Computed values

SrIr2O6 in P-31m; MS0; density of electronic states g(E) within roughly 0.4 eV on either side of the Fermi level: 0.716 states/eV per atom; largest on-site spin moment: 0.000 Bohr magnetons
Y6As3TeS2 in #12; MS-PBEl; density of electronic states g(E) within roughly 0.4 eV on either side of the Fermi level: 0.322 states/eV per atom
cubic CuRh2O4, neutral Rh vacancy, supercell size: 28 atoms; r2SCAN+D3(BJ); density of electronic states g(E) within roughly 0.4 eV on either side of the Fermi level: 0.656 states/eV per atom; spin polarisation of the electronic states near the Fermi level: -29.93 %; total spin magnetic moment of the cell: 4.919 Bohr magnetons; largest on-site spin moment: 0.422 Bohr magnetons
V2CoNiSi2 in #115; optPBE-vdW; density of electronic states g(E) within roughly 0.4 eV on either side of the Fermi level: 1.146 states/eV per atom
YPt2Zn in #123, neutral Zn vacancy, supercell size: 32 atoms; HISS; density of electronic states g(E) within roughly 0.4 eV on either side of the Fermi level: 0.176 states/eV per atom
Hf4C2SiGe in #187, neutral Ge-on-C antisite, supercell size: 32 atoms; HLE17; density of electronic states g(E) within roughly 0.4 eV on either side of the Fermi level: 0.384 states/eV per atom
Zr4NbCN4 in R-3m; GGA-PBEsol (remark: doubtful: it relaxed to a cell whose proportions differ from the given one's by over 8%); density of electronic states g(E) within roughly 0.4 eV on either side of the Fermi level: 0.321 states/eV per atom
SnGe4Si9 in R3m, neutral Si-on-Ge antisite (next to 1 Si and 3 Sn), 42-atom cell; GFN1-xTB (tight binding); density of electronic states g(E) within roughly 0.4 eV on either side of the Fermi level: 0.115 states/eV per atom